gas-phase reaction Pd(iPr-amd)2 → Pd(iPr-amd) + iPr-amd, iPr-amd: N,N'-diisopropylacetamidinato | PBE0-D3(BJ) | Pd-L bond length in the reactant (L = leaving ligand, bound through N): 2.040 angstrom | total Mayer-Wiberg bond order to the leaving ligand: 0.87 | Bader fragment charge of the leaving ligand before dissociation: -0.37 e | vertical electronic dissociation energy (unrelaxed fragments): 404 kJ mol⁻¹